Calculated properties

Task: estimate the LAK ΔSCF on r2SCAN geometries result for a Ga atom (with a share of the trapped electrons; neighbours O at 1.85, 1.86 and 1.93 Å; nearest metal Zn at 2.55 Å; 3.03 Å from the defect) at interstitial H (charge -1; as a hydroxyl; nearest metals Zn at 2.5 Å, Zn at 2.5 Å, Ga at 2.7 Å, In at 2.9 Å and Ga at 3.0 Å) in amorphous InGaZnO4 (remark: not checked against measurements; a learned potential made the glass; it may ionize in a larger cell; metals trap two of the electrons, and in HSE06 such forms are almost never as stable as charge +1; without the cell's charged background, about 0.2 eV higher per unit of positive charge).
Answer: core-level Ga 2p binding-energy shift (relative to its element's mean in the defect-free film) -1.13 eV